r2SCAN+U run on magnesium vanadium oxide MgV2O6 (I4/mmm), spin polarisation off finished: formation energy = -2.49 eV/atom; vs observed: MgV2O6 (C2/m): formation enthalpy -2208.3 kJ/mol (298 K)
PBE run on PrOs2Si2 (I4/mmm) finished: formation energy = -0.66 eV/atom